compound  symmetry  case  method  remark  result
zirconium molybdenum oxide ZrMoO<sub>5</sub>  C2/c, No. 15  H on the O site (site 2 of 3), 1 out of 20  GGA-PBEsol  -  net spin magnetisation per cell 1 Bohr magnetons
MnCa<sub>2</sub>SbO<sub>6</sub>  C2/m, No. 12  neutral O vacancy (3-fold site), 40-site supercell  r²SCAN  not the ground state  net spin magnetisation per cell 16 Bohr magnetons; maximum spin magnetic moment on a single atom 3.429 Bohr magnetons
silver chromium tantalum sulfide Ag<sub>2</sub>Cr<sub>3</sub>TaS<sub>8</sub>  R-3m, No. 166  neutral Ag-on-S antisite defect (next to 1 Ag, 2 Cr and 1 Ta), 28-site supercell  HISS  -  net spin magnetisation per cell 17 Bohr magnetons; maximum spin magnetic moment on a single atom 3.008 Bohr magnetons
LiNbO3-type zinc tin trioxide  R3c, No. 161  Ca on the Sn site, 1 out of 8  r²SCAN+D3(BJ)-ATM  -  net spin magnetisation per cell 2 Bohr magnetons; maximum spin magnetic moment on a single atom 0.207 Bohr magnetons
magnesium cadmium mercury sulfide MgCdHg<sub>2</sub>S<sub>4</sub>  I-42m, No. 121  Tl on the Cd site, 1 out of 8  PBEsol+D3  doubtful: the moment doesn't fit the electron count, so bands are partly filled on this k-mesh  net spin magnetisation per cell 0.750 Bohr magnetons; maximum spin magnetic moment on a single atom 0.167 Bohr magnetons
α-tungstic oxide  P4/nmm, No. 129  Fe on the W site, 12.5% Fe substitution  r²SCAN  -  net spin magnetisation per cell 4.001 Bohr magnetons; maximum spin magnetic moment on a single atom 1.942 Bohr magnetons
wurtzite-derived Zn<sub>2</sub>PN<sub>3</sub>  -  Se on the N site (next to 1 P), 1 out of 18  GGA-PBEsol  -  net spin magnetisation per cell 0.926 Bohr magnetons; maximum spin magnetic moment on a single atom 0.108 Bohr magnetons
H6AlO4I  C2/c  Ge substituting for Al, 1 in 4  PBEsol+D3(BJ)  -  net spin magnetisation per cell 1 Bohr magnetons; maximum spin magnetic moment on a single atom 0.377 Bohr magnetons
strontium aluminum bismuth oxide Sr<sub>2</sub>AlBiO<sub>6</sub>  P2<sub>1</sub>/c, No. 14  neutral Bi vacancy, 40-site supercell  GGA-PBEsol  doubtful: two programs disagree under PBEsol  net spin magnetisation per cell 5 Bohr magnetons
barium copper bismuth telluride BaCuBiTe<sub>3</sub>  P-1, No. 2  Ti on the Bi site, 1 out of 6  BEEF-vdW  -  net spin magnetisation per cell 1.001 Bohr magnetons; maximum spin magnetic moment on a single atom 0.918 Bohr magnetons
InAl5PAs5  P1  neutral As vacancy (site 1 of 5), 36-atom cell  r²SCAN  -  net spin magnetisation per cell 0.996 Bohr magnetons; maximum spin magnetic moment on a single atom 0.073 Bohr magnetons
GaSe  P-6m2  Rh substituting for Ga (site 1 of 2), 1 in 16  TM  doubtful  net spin magnetisation per cell 0.222 Bohr magnetons; maximum spin magnetic moment on a single atom 0.137 Bohr magnetons
LiHAlPO5  P-1  neutral Al vacancy (site 1 of 2), 36-atom cell  GGA-PBEsol  -  net spin magnetisation per cell 3 Bohr magnetons
Zn<sub>4</sub>CdSe<sub>4</sub>Te  Cm, No. 8  neutral Se vacancy (site 1 of 4), 30-site supercell  r²SCAN  -  net spin magnetisation per cell 0.000 Bohr magnetons; maximum spin magnetic moment on a single atom 0.000 Bohr magnetons
Al<sub>5</sub>InP<sub>5</sub>Sb  Cm, No. 8  neutral P vacancy (site 3 of 5), 36-site supercell  mBJ  -  net spin magnetisation per cell 1 Bohr magnetons; maximum spin magnetic moment on a single atom 0.097 Bohr magnetons
germanium disulphide  P4<sub>2</sub>/nmc, No. 137  Co on the Ge site, 1 out of 8  rev-vdW-DF2  -  net spin magnetisation per cell 3.006 Bohr magnetons; maximum spin magnetic moment on a single atom 1.709 Bohr magnetons